When the initial uptake of bis(ethylcyclopentadienyl)ruthenium after the inhibitor bis(dimethylamino)dimethylsilane (100 Pa; a full layer wherever it stays) on bare Co(0001) versus methylated amorphous SiO2 (a model of SiOCH), with 2.8 Si-CH3 and 1.4 OH per nm² (precursor at 10 Pa) is calculated with transition-state theory on r²SCAN+rVV10 (no better than guessing on published processes) (remark: this method missed its lab check on sticking probabilities; first steps on ideal surfaces, not a film's selectivity; one patch of a glass that a learned potential made; the slab may have a lower form; this approach missed its lab check on selectivity; uptake on Co(0001) may be too high; uptake on SiOCH may be too high), the base-10 logarithm of the uptake rate on Co(0001) relative to SiOCH at 150 °C is 28.1, the base-10 logarithm of the uptake rate on Co(0001) relative to SiOCH at 250 °C is 22.7 and the base-10 logarithm of the uptake rate on Co(0001) relative to SiOCH at 350 °C is 19.1.